First-principles data

r²SCAN predicts that the (001) surface of Hf4ZrN4 (hafnium zirconium nitride) in I4/m (remark: on (001), next to Hf) has a DFT-r2SCAN reaction barrier for H2 dissociation from the adsorbed molecular precursor of 0.47 eV, a r²SCAN barrier height Eb for dissociative chemisorption of gaseous H2 of 0.288 eV and a r2SCAN transition-state energy for H2 dissociation of 0.29 eV.